Crystal; Symmetry; Case; Functional; Remark; Result
amorphous In-Ga oxide (In:Ga = 1:5); -; "O atom (neighbours Ga at 1.80 Å (which has 4 O), Ga at 1.82 Å (3 O); 2.64 Å from the defect) at an O vacancy (charge 0; the missing O was bonded to 1 In and 2 Ga; nearest metals Ga at 1.3 Å, Ga at 1.8 Å, In at 2.4 Å, Ga at 3.3 Å and Ga at 3.6 Å), 1 eV broadening, energy scale calibrated to ZnO's measured peak"; LAK with a full core hole on r2SCAN geometries; "not checked against measurements; a learned potential made the glass"; "peak cross-section of the O K-edge absorption (1st of 4 peaks) 0.71 Mb; peak cross-section of the O K-edge absorption (2nd of 4 peaks) 0.71 Mb; peak cross-section of the O K-edge absorption (3rd of 4 peaks) 0.75 Mb; peak cross-section of the O K-edge absorption (4th of 4 peaks) 0.50 Mb"
adsorbate-free Cu(100); -; "C atom (bonded to H, 2 C and Ru; one of 4 alike) of intact adsorbed Ru(EtCp)2, at a coverage of 0.99/nm²"; r2SCAN ΔSCF on r2SCAN+rVV10 geometries; "not checked against measurements; partly dissociated, with a bond stretched by over 18%; a charge-transfer final state, so the main line may lie higher"; "core-level C 1s binding-energy shift (relative to C bonded to H, 2 C and Ru in gaseous Ru(EtCp)2, a mean over 4 such atoms, after adding the adsorbate-free surface's work function) -0.36 eV; final-state (screening) part of the C 1s shift (relative to C bonded to H, 2 C and Ru in gaseous Ru(EtCp)2, a mean over 4 such atoms, after adding the adsorbate-free surface's work function) -2.12 eV"
amorphous gallium zinc oxide with an atomic Ga:Zn ratio of 1:1; -; "O atom (bonded to 4 Zn; 2.92 Å from the defect) at interstitial H (charge -1; as a hydroxyl; nearest metals Zn at 2.3 Å, Zn at 2.4 Å, Ga at 2.6 Å, Zn at 2.9 Å and Ga at 2.9 Å)"; LAK on r2SCAN geometries; "such values missed their lab check; a learned potential made the glass; metals trap two of the electrons; includes a lasting rearrangement of the glass"; quadrupole coupling C_Q of ¹⁷O -1.62 MHz
bare (-111) surface of monoclinic HfO2; -; "F atom (in F3S; bonded to S) of reacted SF4 (split into F3S (on Hf and O) and F (on Hf)), at a coverage of 0.76/nm²"; PBEsol ΔSCF on r2SCAN+rVV10 geometries; "not checked against measurements; other products may be lower"; core-level F 1s binding-energy shift (relative to F bonded to S in gaseous SF4, a mean over 4 such atoms) -1.26 eV
InSb:Te (F-43m, N_Te = 2.3×10²⁰ cm⁻³, 1.56% of Sb sites); -; neutral dopant repeated periodically, cell clamped at the dopant-free r2SCAN+rVV10 lattice, SO coupling ignored; TASK on r2SCAN geometries; "the same calculation in HSE06 missed its lab check; the sampled k-points may miss some valleys"; "Fermi level above the valence band edge 1.296 eV; rise of the absorption edge 0.956 eV; optical effective mass of the electrons 0.178 m_e; unscreened plasma energy 1.32 eV"
thermal ALD of iridium from cyclopentadienylbis(ethylene)iridium(I) and O2 on Ir(100); -; doses: 10 Pa for 2 s then 100 Pa for 10 s, with 5 s purges; a mean-field microkinetic model on r2SCAN+rVV10//rev-vdW-DF2 (worse than guessing on published processes); "this model missed its lab check; the model has no sink for the precursor's carbon, so any that stays limits growth; no sign that the precursor is stable"; highest temperature of the ALD window (scanned from 50 to 400 °C) 400 °C
siloxane-terminated α-quartz SiO2(0001); -; "band of the symmetric Si-C stretch of CH3 bonded to Si (mixed with the motion of the slab's own bonds; one mode per cell) at the reacting site after the step SiMe3(NMe2) → SiMe3* + NMe2*, 1.4 nm² surface cell"; rev-vdW-DF2; "not checked against measurements; the product may have lower forms; less sure, as it couples to atoms that were held"; infrared intensity (per cell, field normal to the surface) 8.8 km/mol
trigonal divanadium nitride; P-31m, #162; rhodium replacing vanadium (Rh_V); PBEsol on r2SCAN geometries; not checked against measurements; solution energy (against bulk Rh and bulk V) 2.32 eV
shorted capacitor of wurtzite Al0.67Sc0.33N (0001) on Mo(110) and under Al(111); -; 8 cation planes thick, ordered alloy with zigzag chains of the rarer cation, bcc Mo and fcc Al strained to fit the film, abrupt single-domain model; r2SCAN+rVV10; "not checked against measurements; an electrode reconstructed"; "difference between the polarities in the two interfaces' mean electron barrier (polarized up minus down) -0.17 eV; energy difference between the polarities (polarized up minus down) 0.20 J/m²; voltage on the top electrode that makes both polarities equally stable (to first order) -0.09 V"
reaction Rh(EtCp)(cod)* + H* → Rh(cod)* + EtCpH* on Rh(100); -; EtCpH: 1-ethylcyclopentadiene, cod: 1,5-cyclooctadiene; rev-vdW-DF2; "this method puts whole depositions too far uphill; an adsorbed state has a lower form, perhaps behind a barrier"; reaction energy (each species adsorbed separately) -1.81 eV
layered hexagonal (held flat) AlN with In on 8.33% of the cation sites and Lu on 8.33% of the cation sites; -; stress-free, one quasi-random Al40In4Lu4N48 cell; HSE06 on r2SCAN+rVV10 geometries; not checked against measurements; energy relative to the wurtzite phase 253.0 meV per formula unit
first intermediate formed when H2F3⁻ cleaves the Si-N bond of Si(OH)F2-NHSiH3 (a silicon nitride model cluster) in water; -; "3 further explicit waters, etchant at 1 mol/L, associative path; at this point: adduct"; ωB97M-V/SMD//B3LYP-D4; -; "Si-N Wiberg bond order (bond to the leaving group) 0.77; intrinsic atomic orbital charge on the central Si 1.96 e; intrinsic atomic orbital charge on the leaving N -1.20 e"
amorphous In-Ga-Zn oxide (In:Ga:Zn = 4:1:1); -; O atom (neighbours In at 2.04 Å (which has 6 O), In at 2.07 Å (5 O), In at 2.18 Å (6 O)), defect-free, quenched sample 6, 1 eV broadening, energy scale calibrated to ZnO's measured peak; LAK with a full core hole on r2SCAN geometries; "such values missed their lab check; a learned potential made the glass"; "onset of the O K-edge absorption (where the cross-section reaches 0.25 Mb) 531.23 eV; centroid of the O K-edge absorption (over 528 to 548 eV) 537.77 eV; peak energy of the O K-edge absorption (1st of 2 peaks) 533.2 eV; peak energy of the O K-edge absorption (2nd of 2 peaks) 539.7 eV"
ZnEt2 adsorbed on fluorinated bixbyite Y2O3(111), with 9.3 F per nm²; -; not dissociated, surface concentration 0.52E14 cm-2; r2SCAN+rVV10; one of several forms of this termination; "deformation energy of the surface 0.17 eV; deformation energy of the adsorbate 0.44 eV; interaction energy of the deformed adsorbate and surface -1.63 eV; nonlocal dispersion term of the adsorption energy -0.39 eV"
θ-alumina; C2/m, #12; gallium-hydrogen pair (Ga_Al–H_i), charge +1, C1 symmetry, local vibrational mode: the 3rd highest of 3, a bend or wag of H across its bonds to O and O; HSE06 at r2SCAN's lattice; -; harmonic wavenumber (100-site cell, one k-point) 1446 cm-1
ordered Hf0.5Zr0.5O2; Pc, #7; sulfur replacing oxygen (S_O), at an O site coordinated by 2 Hf and 1 Zr (mean distance 2.11 Å), magnetic moment 1 μB in charge state +3 and 0 μB in charge state +2, metastable configuration in charge state +2; HSE06 hybrid DFT; "one charge is never the lowest (negative U); the carrier changes its orbital on the way; from an extrapolated curve; such barriers missed their lab check, and real ones can be far lower"; classical capture barrier from the configuration-coordinate curves (electron capture at charge +3) 1.29 eV
an O vacancy near the interface of SiO2 on Si(111); -; 2.5 Å into the amorphous SiO2 from interface 2, at a site bonded to 2 Si; HSE06 hybrid DFT; "one site in one model; the carrier is trapped on other atoms nearby; its rebonding leaves an atom further out short of a bond; the defect moves or rebonds away from this site"; "shortest distance across the vacancy, Si-Si (charge state +1) 4.67 Å; largest Hirshfeld spin of one atom, on Si (charge state +1) 0.49 μB"
vitreous GeSe; -; one N2 molecule, solute at rest in its lowest-energy site in one amorphous cell, centred 2.22 Å from the nearest atom of the solute-free host, minimum solute–host separation r(N–Ge) = 2.95 Å; r2SCAN+rVV10; "a learned potential made the glass; bonds of the glass change"; "Bader charge of the molecule -0.11 e; bond length in the molecule 1.116 Å; largest displacement of an atom of the glass 1.04 Å; strain energy of the glass 0.32 eV; strain energy that stays once the gas is removed 0.09 eV"
monolayer HfSSe on monolayer GaSe, Se-Hf-S from the bottom, in AbbA CaB stacking; -; stacking written from the bottom layer up, anion sites capitalized, lattice mismatch fully accommodated by strain; optB86b-vdW; not checked against measurements; "electrostatic potential step (vacuum above minus below) 67.4 mV; interlayer shear mode of rigid layers 11.4 cm-1; interlayer breathing mode of rigid layers 26.0 cm-1"
amorphous indium gallium oxide with an atomic In:Ga ratio of 2:1; -; Ga atom (bonded to 5 O at 1.84 to 2.05 Å), undefected host, quenched structure no. 4; HSE06 on r2SCAN geometries; "such values missed their lab check; a learned potential made the glass"; quadrupole coupling C_Q of ⁷¹Ga 15.5 MHz
regular Hf-O bond near the interface of orthorhombic Hf0.5Zr0.5O2(100) on amorphous SiO2; -; 0.2 Å into the orthorhombic Hf0.5Zr0.5O2 from interface 1, total charge 0, reaction: among the atoms of Hf-O + HF, a step that breaks Zr-O, Hf-O, Hf-O, Hf-O, Si-O and F-H and forms Zr-O, Hf-O, Hf-O, Si-F and O-H; r2SCAN+rVV10; "one path at one site in one model; a more direct path may be much lower; an end point may not be fully relaxed; the path dips below its end; not checked against measurements"; reverse barrier 1.50 eV
TS2 (aqueous Ge–Si cleavage by OH⁻, GeH2(SiH3)-SiH3 cluster model of SiGe); -; "1 further explicit water, etchant at 1 mol/L, direct path with no adduct; at this point: H transfer"; B3LYP-D4/C-PCM; -; "Ge-Si distance (bond to the leaving group) 4.098 Å; magnitude of the imaginary frequency 1371 cm-1"
single Os adatom on clean MgO(100); -; -; transition-state theory on rev-vdW-DF2 with r2SCAN+rVV10's prefactor; "the same calculation in r2SCAN+rVV10 missed its lab check on barriers; functionals disagree on its spin"; "rate per path of hopping in the easiest direction (25 °C) 990 s⁻¹; rate per path of hopping in the easiest direction (100 °C) 59000 s⁻¹; rate per path of hopping in the easiest direction (250 °C) 6.3e+06 s⁻¹; rate per path of hopping in the easiest direction (400 °C) 8.4e+07 s⁻¹"
Ru(CO)4(ads) on O-precovered Ru(0001) with an O areal density of 5.0 × 10^14 cm⁻²; -; supercell area of 1.59 nm²; rev-vdW-DF2; a ligand is bound by another atom than usual; "net Bader charge on the adsorbate -0.69 e; work function change on adsorption 0.15 eV; highest harmonic wavenumber of the adsorbate 2034 cm-1"
MoO2I2* → MoOI2* + O* on Mo(321) precovered with 7.2 CO/nm²; -; supercell area of 1.11 nm²; harmonic transition-state theory on RPBE//rev-vdW-DF2; "the layer rearranges into a higher form than its reference, and a lower one may exist; it may split as it lands; the saddle has no imaginary mode on a rigid slab; the surface itself rearranges; may be too fast, as any rise to the separated fragments isn't counted"; "log10 of the forward rate constant in s⁻¹ (200 °C) 8.7; log10 of the forward rate constant in s⁻¹ (300 °C) 9.4; log10 of the forward rate constant in s⁻¹ (400 °C) 9.9"
(001)-oriented polar orthorhombic HfO2 (space group Pca2_1) between short-circuited (110)-oriented chromium electrodes; -; t = 8 cation planes, Cr (bcc) strained to film, abrupt, single-domain, P relative to Fm-3m fluorite; RPBE on r2SCAN+rVV10 geometries; "the same calculation in r2SCAN+rVV10 missed its lab check; the electrode is strained by up to 5.4%; sensitive to spin; includes any change in the interface's bonding"; change in the electron barrier on polarization switching (pointing away from the electrode minus toward it) -0.16 eV
polar orthorhombic (Pca21) Hf0.5Zr0.5O2 with Zn on 3.12% of the cation sites and compensating vacancies on 1.56% of the O sites; -; (001) film at +2% biaxial strain, one quasi-random Zr16Hf15ZnO63 cell, uniform polarization reversal through the tetragonal structure; HSE06 on r2SCAN+rVV10 geometries; "not checked against measurements; the band's highest image may be no saddle; the tetragonal structure is no minimum here, so the path may pass by others"; switching barrier 45.5 meV per formula unit
amorphous indium zinc oxide with an atomic In:Zn ratio of 1:2; -; "O atom (bonded to 1 In and 3 Zn; 3.10 Å from the defect) at an O vacancy (charge 0; the missing O was bonded to 1 In and 3 Zn; nearest metals Zn at 1.7 Å, Zn at 1.8 Å, In at 2.2 Å, Zn at 2.7 Å and In at 3.0 Å)"; LAK on r2SCAN geometries; "such values missed their lab check; a learned potential made the glass; it may ionize in a larger cell; includes a lasting rearrangement of the glass"; quadrupole coupling C_Q of ¹⁷O 2.43 MHz
dissociation of adsorbed cyclo[C(CH2CH3)(SiCl2)CHCHCHCH] into cyclo[C(CH2CH3)(SiCl)CHCHCHCH]* and Cl* on Co/Si-terminated CoSi2(110); -; -; rev-vdW-DF2; -; "Si-Cl distance in the transition state (breaking bond) 2.89 Å; magnitude of the transition state's imaginary frequency (rigid slab) 59 cm-1; net Bader charge on the adsorbate in the transition state -1.41 e; zero-point correction to the forward barrier -0.03 eV"
tetragonal Ta4N3; I4/mmm, #139; Cr_i diffusion, vacancy-ordered B1 superstructure; r2SCAN meta-GGA; "not checked against measurements; the ideal crystal is unstable in this method; a lower path may be missing"; "migration barrier (in all three dimensions) 2.39 eV; solution energy at the highest saddle (against bulk Cr) 8.67 eV"
P63mc phase of InN incorporating 2.0×10²¹ Te atoms per cm³ in place of 6.25% of its N atoms; -; periodically doped with neutral impurities, r2SCAN cell parameters from before doping, excluding SOC; LAK on r2SCAN geometries; the same calculation in HSE06 missed its lab check; theoretical change in the band gap on doping (between the host-like band edges) -0.246 eV
the transition state of the gas-phase oxidative addition W(CO)5 + H2S → WH(SH)(CO)5; -; singlet path; ωB97X-D3(BJ); -; "S-H distance (breaking bond) 1.90 Å; S-H Mayer bond order (breaking bond) 0.24; W-S distance (forming bond) 2.56 Å; W-S Mayer bond order (forming bond) 0.75; W-H distance (forming bond) 1.75 Å; W-H Mayer bond order (forming bond) 0.55"